P-aurous bromide, two-dimensional (2D) nanosheet, 1 ML; PBE+D3(BJ); out-of-plane distance between the outermost atoms 4.074 Å; unit-cell parameter a 5.783 Å; cell length b 5.969 Å
BiSb3Se2Te4, v_Se× (next to 1 Bi and 5 Sb) in a sheet, simulation box of 20 atoms; PBE; out-of-plane distance between the outermost atoms 7.104 Å; average outward displacement of the defect's nearest neighbors -0.099 Å; largest displacement of a host atom 0.297 Å
LuLaTe6, neutral Te vacancy (next to 2 Lu and 4 Te) in a sheet, 32-atom cell; PBE; out-of-plane distance between the outermost atoms 9.375 Å; average outward displacement of the defect's nearest neighbors 0.028 Å; largest displacement of a host atom 0.148 Å
GST-124, v_Te× (next to 3 Ge and 3 Sb) in a sheet, simulation box of 28 atoms; PBE; out-of-plane distance between the outermost atoms 11.17 Å; average outward displacement of the defect's nearest neighbors -0.054 Å; largest displacement of a host atom 0.329 Å
HfSSe, P_S in a sheet, 14.3% P substitution; PBEsol; out-of-plane distance between the outermost atoms 3.294 Å; ⟨dNN⟩ (dopant site, 3-fold coordination) 2.497 Å; per-atom area change ΔA/A0 2.631 %
indium(II) telluride, v_In× in a sheet, simulation box of 36 atoms; PBEsol; out-of-plane distance between the outermost atoms 5.604 Å; average outward displacement of the defect's nearest neighbors -0.776 Å; largest displacement of a host atom 1.343 Å
ordered W0.5Mo0.5Te2, As_Te (site 4 of 4) in a sheet, 4.17% As substitution; PBEsol; out-of-plane distance between the outermost atoms 4.222 Å; ⟨dNN⟩ (dopant site, 3-fold coordination) 2.542 Å; per-atom area change ΔA/A0 0.462 %
CdLi, film with its surfaces parallel to the (111) planes, ~8 Å thick, outermost Cd replaced by Zn; PBEsol (remark: doubtful); out-of-plane distance between the outermost atoms 6.753 Å; distance from a substituted site to the nearest host atom in the film 2.737 Å